DFT results

formula, space group, system, functional, calculated Eg [eV]
YSc2Cu3O6, C2/m, -, DD-r²SCANH, 4.1
Ca3S2Te, P-3m1, biaxially strained by -2.25% in the (0001) plane, PBEsol, 0.7